formula, space group, method, volume [Å³ per atom]
Bi4SiTe7, "P-3m1, #164", r2SCAN+D4, 33.7
Bi4Te5S, "R-3m, #166", HSE06+D3, 30.9
Hf2Fe3Si, "P63/mmc, #194", r2SCAN meta-GGA, 14.1
LuMn4Al8, I4/mmm, r2SCAN meta-GGA, 15.2